{"formula": "Si(100) 2×1 with both atoms of every dimer bearing one H", "case": "etch step H2O2(g) → H2O (near the surface, with no covalent bond to it) + O (on its neighbour Si and a further Si), with the surface's Si-Si parted (the first reaction of H2O2 near the Ge-Si back bond of (*Si)2(*SiH)GeH; Ge in place of the reacting Si atom), in-plane supercell area: 1.18 nm2", "xc": "HSE06-D3(BJ)//r2SCAN+rVV10", "remark": "r2SCAN+rVV10 missed its lab check on barriers; another bond may react more easily", "E(TS) − E(adsorbed state) [eV]": 1.18, "saddle-point energy relative to the separated reactants [eV]": 0.92, "Eb,rev [eV]": 5.72, "overall barrier (largest rise from any state to a later one) [eV]": 1.18}
{"formula": "α-cristobalite SiO2(101) with 4.9 F per nm²", "case": "etch step (*O)SiF3 + H(g) → *OH + SiF3(g) (H• breaking the last Si-O back bond, from the O side; once the site has reacted with 2 HF), 1.63 nm² cell", "xc": "rev-vdW-DF2//r2SCAN+rVV10", "remark": "r2SCAN+rVV10 missed its lab check on barriers; a lower path may exist; semilocal DFT tends to lower or remove radicals' barriers", "E_act (adsorbed reactants → TS) [eV]": 1.33, "saddle-point energy relative to the separated-reactant asymptote [eV]": 1.27, "Ea,rev (from adsorbed products) [eV]": 1.05, "ΔE_overall (maximum of later-state minus earlier-state energy, incl. desorption) [eV]": 1.33}